Calculated properties

When barium manganese iron oxide (Ba$_{2}$MnFeO$_{6}$) in No. 123 is calculated with HSE06, the largest spin moment on one atom is 3.501 μB.
We ran PBEsol on the Ti-Mo-Ru compound Ti$_{2}$MoRu in No. 123 and found that its density is 8.284 g/cm³, its mean distance to the nearest neighbour is 2.661 Å, its lattice constant a is 3.069 Å, its lattice constant c is 6.231 Å and its mean distance from the Ru site to its 8 nearest neighbours is 2.651 Å.
We ran CHGNet 0.3.0 (machine-learned potential) on scandium indium aluminum nitride (Sc$_{2}$In$_{2}$Al$_{3}$N$_{7}$) in No. 160 ((0001) in-plane biaxial strain of -3%) and found that its volume is 10.2 Å³/atom.
When Be$_{4}$I$_{5}$Br$_{3}$ in No. 1 is calculated with PET-MAD-S 1.6+D3(BJ) (machine-learned potential), the volume is 31.7 Å³/atom.
We ran PBE+D3(BJ) on 2H-WSSe and found that its mean electron mass is 0.47 m_e.
When hafnium tin oxide (HfSnO$_{4}$) in No. 65 (-2.4% uniaxial strain parallel to [100]) is calculated with PBEsol, the lattice constant a is 6.611 Å, the lattice constant b is 6.811 Å, the lattice constant c is 3.228 Å, the density is 8.254 g/cm³, the mean distance to the nearest neighbour is 2.048 Å and the shortest distance from O to its first shell of neighbours is 2.027 Å.
When MgZn7O8 in Pm is calculated with PBE, the shortest distance from O to its first shell of neighbours is 1.981 Å and the longest distance from O to its first shell of neighbours is 2.012 Å.
We ran PBE on Zn5Se2Te3 in I-4m2 (-1.5% uniaxial strain along [001]) and found that its mean transverse strain is 0.534 %.
When 4H(b)-TaSe$_{2}$ ((0001) in-plane biaxial strain of -3.6%) is calculated with r²SCAN, the density of states within about 0.4 eV of the Fermi level is 0.471 states/eV per atom.
We ran PBEsol on Ga$_{3}$P$_{2}$As in No. 115 (+2.25% uniaxial strain parallel to [100]) and found that its calculated smallest direct gap is 1.050 eV.
When a sheet of PtS2 (on the lattice of PtSe2) is calculated with PBEsol, the mean distance to the nearest neighbour is 2.415 Å, the height between the outermost atoms is 2.255 Å and the mean distance from the S site to its 3 nearest neighbours is 2.415 Å.
We ran PBEsol on Sb$_{2}$Ga$_{2}$P$_{3}$Cl$_{3}$ in No. 25 and found that its energy of formation is -0.19 eV/atom.